## elementary step Rh(CH2CHCH2)(CO)2* + * → Rh(CO)2* + CH2CHCH2* on Rh(100)
rev-vdW-DF2 results
remark: it probably has a faster way to split
Rh–C distance in the transition state, breaking bond: 3.06 Å
imaginary frequency of the transition state (magnitude, rigid slab): 156 cm^-1
transition-state net Bader charge of the adsorbate: -0.37 e
zero-point energy correction to the forward activation energy: -0.05 eV